Calculated properties

According to r²SCAN ΔSCF on r²SCAN+rVV10 geometries, a C atom (bonded to 3 H and N; C-N 1.50 Å; one of 2 alike) of intact adsorbed SiMe2(NMe2)2 on clean (001)-oriented monoclinic HfO<sub>2</sub> surface (coverage 0.95 × 10¹⁴ cm⁻²) (remark: not checked against measurements; the surface is metastable, as it has a lower form; a bond of the surface opens) has a C 1s photoemission peak shift on the binding-energy scale, taking C coordinated to 3 H and one N in vapor-phase SiMe2(NMe2)2 as zero of 0.23 eV, an initial-state term of the carbon 1s core-level shift (CLS), taking carbon bonded to 3 H and N in an isolated (CH₃)₂Si[N(CH₃)₂]₂ molecule as zero of 1.57 eV and a final-state contribution to the C 1s binding-energy shift relative to C bonded to 3 H and N in gas-phase SiMe2(NMe2)2 of -1.34 eV.

According to r²SCAN ΔSCF on r²SCAN+rVV10 geometries, a C atom (bonded to 3 C) of intact adsorbed Sc(MeCp)3 on (101) face of alpha-cristobalite SiO<sub>2</sub> carrying 4.9 hydroxyls per square nanometre as single silanols (coverage 0.61 × 10¹⁴ cm⁻²) (remark: not checked against measurements; partly dissociated, with a bond stretched by over 18%) has a core-level C 1s binding-energy shift (relative to C bonded to 3 C and Sc in gaseous Sc(MeCp)3) of -1.06 eV, an initial-state part of the C 1s shift (relative to C bonded to 3 C and Sc in gaseous Sc(MeCp)3) of -0.49 eV and a final-state (screening) part of the C 1s shift (relative to C bonded to 3 C and Sc in gaseous Sc(MeCp)3) of -0.57 eV.